non-crystalline HfO2 with 6.7 surface OH groups per square nanometer, reaction GaCl3 → GaCl2* + Cl* at a full inhibitor layer of (dimethylamino)trimethylsilane (bound by SiMe3(NMe2) + H* → SiC3H9* + C2H7N; 2.5 per nm²), less one molecule per cell,, slab cell with a surface area of 1.19 nm² | r2SCAN+rVV10 (remark: not checked against measurements; one patch of a glass that a learned potential made) | reaction energy (from the separated reactants to the adsorbed products): -2.20 eV
bare TiN(100) surface, reaction Mo(CO)6 → Mo(CO)5* + CO* at a full inhibitor layer of trimethoxy(phenyl)silane (bound by SiPh(OMe)3 → SiC8H11O2* + CH3O*; 1.1 per nm²), slab cell with a surface area of 1.78 nm² | optB88-vdW//r2SCAN+rVV10 (remark: not checked against measurements) | reaction energy (from the separated reactants to the adsorbed products): -1.83 eV
OCH3-terminated α-cristobalite SiO2(101) (4.9 OCH3/nm²), reaction C-H* + RuO4 → C-(RuO4·H)*, slab cell with a surface area of 1.63 nm² | r2SCAN+rVV10 (remark: not checked against measurements) | reaction energy (from the separated reactants to the adsorbed products, with the surface annealed): -1.71 eV
W(110), with half a layer of O in threefold hollows (2×1), reaction [C4H9S]* + HfCl4 → Cl* + [C4H9S]HfCl3* at a full inhibitor layer of butanethiol (bound by BuSH → C4H9S* + ½ H2; 5.3 per nm²), less one molecule per cell,, 1.70 nm² cell | r2SCAN+rVV10 (remark: not checked against measurements; the reference layer relaxed to a lower form) | reaction energy (from the separated reactants to the adsorbed products): -0.98 eV | reaction energy (from the separated reactants to the separated products): 1.32 eV